Calculations on Co$_3$Si$_7$ (cobalt silicide) (Im$\bar{3}$m, #229) with r²SCAN yield an energy above hull of 125 meV/atom, a cohesive energy of 4.92 eV/atom and a density of 5.01 g/cm³.